First-principles data

| Compound | Space group | Case | Functional | Result |
|---|---|---|---|---|
| Sc2TiN3 | P-3m1, trigonal | spin-orbit: if heavy | DFT (r2SCAN) | Allen–Dynes logarithmic average frequency 39.9 meV; defect-free London length λL calculated with r2SCAN, including the spin-orbit correction if any 53 nm; r2SCAN superconducting coherence length in the clean limit, including any spin-orbit correction 1658 nm; r2SCAN λ⟨ω²⟩ with spin-orbit correction where applied 821 meV² |
| HfZr2TiPt4 | P1, triclinic | - | DFT-PBEsol | Allen–Dynes logarithmic average frequency 12.6 meV; product λ⟨ω²⟩ of EPC constant and mean square phonon frequency 85 meV² |
| NaPd2Te3 | R3m, rhombohedral | - | DFT (r2SCAN) | Allen–Dynes logarithmic average frequency 8.5 meV; r2SCAN London penetration depth λL in the clean limit 94 nm; clean-limit coherence length (r2SCAN) 136 nm; superconducting gap variation over the Fermi surface (r2SCAN) 64 %; r2SCAN-calculated λ × mean-squared phonon energy 82 meV² |
| NiAlSi | P4_2/mmc, tetragonal | spin-orbit: if heavy | DFT (r2SCAN) | Allen–Dynes logarithmic average frequency 28.6 meV; r2SCAN λ⟨ω²⟩ with spin-orbit correction where applied 265 meV² |
| Nb4CAs3 | P6_3/mmc, hexagonal | spin-orbit: if heavy | DFT (r2SCAN) | Allen–Dynes logarithmic average frequency 25.5 meV; r2SCAN λ⟨ω²⟩ with spin-orbit correction where applied 255 meV² |
| Ti4N3 | Cmmm, orthorhombic | - | DFT-PBEsol | Allen–Dynes logarithmic average frequency 35.8 meV; London magnetic penetration depth of the defect-free crystal 57 nm; intrinsic coherence length ξ0 511 nm; Fermi-surface variation of the superconducting energy gap Δ 92 %; product λ⟨ω²⟩ of EPC constant and mean square phonon frequency 839 meV² |
| Li2Nb5Pd | P4/nmm, tetragonal | - | DFT-PBEsol | Allen–Dynes logarithmic average frequency 14.2 meV; London magnetic penetration depth of the defect-free crystal 57 nm; intrinsic coherence length ξ0 38 nm; Fermi-surface variation of the superconducting energy gap Δ 64 %; product λ⟨ω²⟩ of EPC constant and mean square phonon frequency 283 meV² |
| TcRh | Pmma | spin-orbit: if heavy | DFT (r2SCAN) | Allen–Dynes logarithmic average frequency 23.1 meV; defect-free London length λL calculated with r2SCAN, including the spin-orbit correction if any 37 nm; r2SCAN superconducting coherence length in the clean limit, including any spin-orbit correction 4105 nm; r2SCAN λ⟨ω²⟩ with spin-orbit correction where applied 208 meV² |
| B4CN2 | Imma, orthorhombic | - | DFT (r2SCAN) | Allen–Dynes logarithmic average frequency 78.2 meV; r2SCAN-calculated λ × mean-squared phonon energy 2411 meV² |
| ZrTi3N3 | Cm, monoclinic | spin-orbit: if heavy | DFT (r2SCAN) | Allen–Dynes logarithmic average frequency 34.4 meV; defect-free London length λL calculated with r2SCAN, including the spin-orbit correction if any 64 nm; r2SCAN superconducting coherence length in the clean limit, including any spin-orbit correction 218 nm; spread of the SC gap Δ(k) over the FS (r2SCAN, incl. any SOC correction) 59 %; r2SCAN λ⟨ω²⟩ with spin-orbit correction where applied 872 meV² |
| MoRu3B8 | Pmm2, orthorhombic | spin-orbit: if heavy | DFT (r2SCAN) | Allen–Dynes logarithmic average frequency 34.2 meV; r2SCAN λ⟨ω²⟩ with spin-orbit correction where applied 636 meV² |
| yttrium tritelluride | Cmcm, orthorhombic | - | DFT-PBEsol | Allen–Dynes logarithmic average frequency 11.7 meV; product λ⟨ω²⟩ of EPC constant and mean square phonon frequency 60 meV² |